{"formula": "SnSe2 (001) surface", "sg": "Fd-3m, #227", "case": "thickness t = 5.5 Å", "measured": "bulk SnSe2 (CdI2 type, P-3m1): smallest direct gap 1.97 eV (single crystal, 77 K, allowed direct transitions, optical absorption edge)", "xc": "HSE06@PBE", "calculated minimum vertical band gap [eV]": 1.441}